hydroxylated α-Al2O3(0001), with 15.3 bridging OH per nm², Al atom (in C2H6Al; bonded to 2 C, and to 2 O of the surface) of the adsorbed product of the step O-H* + AlMe3 → O-AlMe2* + CH4, coverage 0.73 per nm² by r²SCAN ΔSCF on r²SCAN+rVV10 geometries (remark: its lab check passed, but had no case like this; the product may have lower forms) => ΔBE(Al 2p3/2) vs. the substrate peak -0.66 eV, initial-state term of ΔE_B(Al 2p3/2) relative to the substrate line -0.87 eV, final-state contribution to the Al 2p3/2 core-level shift relative to the substrate peak 0.21 eV